Simulation summary

Q: What does DFT-r2SCAN give for an N dangling bond (backed by three Ga) near the interface of Si3N4 on the polar faces of GaN (0.9 Å into the GaN from interface 2, the N face, (000-1), of GaN against Si3N4, total charge 0, reaction: N-H + H′2 → N-H′ + HH′) (remark: one path at one site in one model; not checked against measurements)?
A: The initial state (IS) energy with the noninteracting neutral passivated defect and H₂ gas molecule as the reference is 0.13 eV, the transition-state energy ETS referenced to the isolated neutral passivated dangling bond and H₂(g) is 2.26 eV and the ΔE of the final state (reference: passivated site alone at q = 0 and free H₂) is 0.84 eV.

Q: What does HISS give for a Si dangling bond back-bonded to three N atoms near the interface of Si₃N₄ on the polar faces of Al₀.₂₅Ga₀.₇₅N (5.1 Å into the amorphous Si3N4 from interface 2, the N face, (000-1), of Al0.25Ga0.75N against Si3N4, total charge 0, reaction: Si-H + H′2 → Si-H′ + HH′) (remark: one path at one site in one model; not checked against measurements)?
A: The initial state (IS) energy with the noninteracting neutral passivated defect and H₂ gas molecule as the reference is 0.43 eV and the transition-state energy ETS referenced to the isolated neutral passivated dangling bond and H₂(g) is 2.97 eV.

Task: estimate the HISS result for a silicon dangling bond with three oxygen back bonds near the interface between SiO₂ and Si(001) (model 3) (3.6 Å into the amorphous SiO2 from interface 2, total charge 0, reaction: Si-H + H′2 → Si-H′ + HH′) (remark: one path at one site in one model; the same calculation in HSE06 missed its lab check).
Answer: initial state (IS) energy with the noninteracting neutral passivated defect and H₂ gas molecule as the reference 0.33 eV, transition-state energy ETS referenced to the isolated neutral passivated dangling bond and H₂(g) 2.85 eV and ΔE of the final state (reference: passivated site alone at q = 0 and free H₂) 0.00 eV

Task: estimate the DFT-r2SCAN result for silicon dangling bond with two N neighbors and one O neighbor, near the interface between Si(001) and Si₂N₂O (3.5 Å into the amorphous Si2N2O from interface 1, total charge 0, reaction: Si-H + H′2 → Si-H′ + HH′) (remark: one path at one site in one model; not checked against measurements).
Answer: initial state (IS) energy with the noninteracting neutral passivated defect and H₂ gas molecule as the reference 0.80 eV, transition-state energy ETS referenced to the isolated neutral passivated dangling bond and H₂(g) 2.73 eV and ΔE of the final state (reference: passivated site alone at q = 0 and free H₂) 0.18 eV

Q: What does DFT-r2SCAN give for the Si_3≡Si• defect near the interface of SiO₂ on Si-strained Si₀.₇₅Ge₀.₂₅(001) (0.8 Å into the Si0.75Ge0.25 from interface 2, total charge 0, reaction: Si-H + H′2 → Si-H′ + HH′) (remark: one path at one site in one model; the same calculation in HSE06 missed its lab check)?
A: The initial state (IS) energy with the noninteracting neutral passivated defect and H₂ gas molecule as the reference is 0.26 eV, the transition-state energy ETS referenced to the isolated neutral passivated dangling bond and H₂(g) is 2.71 eV and the ΔE of the final state (reference: passivated site alone at q = 0 and free H₂) is 0.26 eV.